We ran HSE06@PBE on Ta2O5 in Cmmm (+1.5% uniaxial strain along [001]) and found that its calculated band gap is 3.9 eV. As measured, unstrained Ta2O5 (phase not stated) has a band gap of 4.0 eV (approximate).

When KLaHf$_2$O$_6$ in I-42m, tetragonal is calculated with DFT-PBEsol, the density is 7.841 g/cm³, the mean distance to the nearest neighbour is 2.173 Å, the lattice constant a is 5.676 Å, the lattice constant c is 8.296 Å and the mean distance from the Hf site to its 6 nearest neighbours is 2.071 Å.

When Co2GaAl in P4/mmm (+1% biaxial strain in the (110) plane) is calculated with DFT-PBE, the volume is 12 Å³ per atom.

We ran WC on CaCu5-type SrCu5 in P6/mmm (remark: doubtful: it includes the strain energy of another functional's geometry) and found that its formation energy is -0.1 eV per atom.

When CO$_2$ in P6$_2$22, hexagonal (at 9 GPa) is calculated with mBJ (remark: doubtful), the mean electron effective mass is 1.40 electron masses.

When Sc8InGaAl2N12 in P-1 (ε_biax = -4.5% in the (001) plane) is calculated with DFT-HSE06, the calculated smallest direct gap is 1.589 eV.

We ran DFT-PBEsol on MgLaLuO$_4$ in I4mm, tetragonal (at 6 GPa) and found that its volume is 12 Å³ per atom.

We ran PET-OMat-S (machine-learned potential) on W$_2$Ni$_3$Co$_3$ in Amm2, orthorhombic and found that its shear modulus (Hill average) is 115.0 GPa, its Young's modulus (Hill average) is 300.1 GPa, its Poisson's ratio (Hill average) is 0.304, its longitudinal speed of sound in a polycrystal is 5.656 km/s, its transverse speed of sound in a polycrystal is 2.999 km/s and its elastic Debye temperature is 439.6 K.

We ran PBE+D2 on InGaAl2Sb4 in P3m1 (ε_biax = -2% in the (0001) plane) (remark: doubtful: the gap is so narrow that the bands may be crossed or inverted) and found that its calculated band gap is 0.1 eV.

When BiScO$_3$ in Pm-3m, cubic is calculated with DFT-PBEsol, the density is 7.673 g/cm³, the mean distance to the nearest neighbour is 2.181 Å, the lattice constant a is 4.028 Å and the shortest distance from Bi to another atom is 2.848 Å.

We ran DFT (LDA) on rocksalt ScN in Fm-3m, cubic and found that its Poisson's ratio (Hill average) is 0.194, its longitudinal speed of sound in a polycrystal is 10.14 km/s, its transverse speed of sound in a polycrystal is 6.253 km/s and its elastic Debye temperature is 927.8 K. Experiment gives ScN (Fm-3m) a Debye temperature of 721 K.

We ran DFT-PBEsol on CaPb$_3$ in Pm-3m, cubic (on the lattice of LaPb3) and found that its bulk modulus is 42 GPa.

When Sc$_2$In$_2$GaN$_5$ in R3m, rhombohedral is calculated with revPBE, the hole mass (harmonic mean over directions) is 0.459 m_e.

We ran DFT-r2SCAN on La$_2$FeCoO$_6$ in P2$_1$/c, monoclinic and found that its largest spin moment on one atom is 3.930 μB.

We ran DFT-r2SCAN on Fe5Si3 in P63/mcm (-3.6% biaxial strain in the (0001) plane, other dimensions held) and found that its density of states within about 0.4 eV of the Fermi level is 0.601 states/eV per atom, its spin polarisation near the Fermi level is -44.86 % and its largest spin moment on one atom is 1.987 μB. Experimentally, unstrained Fe5Si3 (D8_8 (Mn5Si3 type), P63/mcm) has an ordered moment of 1.55 μB (for Fe, 0 K, 6g site).

When Li$_2$TaNbO$_6$ in R-3, rhombohedral (+2.4% uniaxial strain along [0001], other dimensions held) is calculated with MACE-MPA-0 (machine-learned potential), the energy relative to the unstrained cell is 4.928 meV/atom and the uniaxial stress, positive in tension is 5.937 GPa.

We ran DFT-r2SCAN on Cd2SSe in P4/mmm and found that its formation energy is -0.7 eV per atom.

When ZrCoP in F-43m, cubic is calculated with WC, the hole mass (harmonic mean over directions) is 1.228 m_e.

We ran DFT-PBEsol on SnGe$_2$SiO$_8$ in Pmmn, orthorhombic and found that its energy relative to the Imm2 order is -2.560 meV/atom.

When a sheet of ZrHf2S6 is calculated with r2SCAN+rVV10 (remark: doubtful), the mean electron effective mass is 0.46 electron masses.

We ran DFT-PBE on MgCdS2 in P3m1 (+0.5% uniaxial strain along [1-100]) (remark: without LO-TO splitting) and found that its highest zone-center phonon frequency is 316 cm⁻¹.

We ran GFN1-xTB (tight binding) on ZrSi$_2$N$_4$ in P2$_1$/m, monoclinic (remark: doubtful) and found that its mean electron effective mass is 5.22 electron masses.

We ran GW (G0W0@LDA) on ScInN$_2$ in P4/mmm, tetragonal (-1.5% uniaxial strain along [001]) and found that its calculated smallest direct gap is 1.816 eV.

We ran DFT-PBE on GeC$_2$O$_6$ in C222, orthorhombic and found that its mean electron effective mass is 0.72 electron masses.